First-principles data

hybrid DFT (HSE06) run on (100) GeLa3N surface (No. 127), t_film = 3.5 Å finished: E_vac − E_F = 2.5 eV
DFT-PBEsol run on CFe2La2Si2 (No. 12) finished: elastic Debye temperature θ_D = 373.2 K
DFT-PBEsol run on AgNa3Ra2S8Si2 (No. 3) finished: volume per atom = 24 Å³ per atom
hybrid DFT (HSE06) run on (11-20) AlAsInSb surface (No. 160), t_film = 8.6 Å finished: IP = 5.2 eV
DFT (r2SCAN) run on FeIr3Ag2Rh10 intermetallic (No. 25), large pair separation finished: minimum Ag–Ag separation = 6.092 Å
r²SCAN+D3(BJ)-ATM run on rubidium lithium cadmium sulfide RbLiCdS2 (No. 12), (010) face, t_film = 6.3 Å finished: IP = 4.5 eV
r²SCAN+SOC run on Ta5NbRh2 intermetallic (No. 115), tungsten on the niobium site (W_Nb), 1 of 4 replaced finished: ΔE_sub = 0.5 eV
DFT (r2SCAN) run on sodium gold cobalt oxide Na2AuCoO4 (No. 38), neutral cobalt vacancy (V_Co), supercell of 32 atoms (remark: not the ground state) finished: total magnetization of the cell = 9 Bohr magnetons, largest local spin magnetic moment μ_spin = 1.930 Bohr magnetons